gaseous SnF2, name: tin difluoride / ωB97M-V//ωB97X-D3(BJ) / cation relaxation energy (E_relaxed − E_neutral geometry): -0.24 eV / E(anion, optimized) − E(anion, neutral geometry): -0.13 eV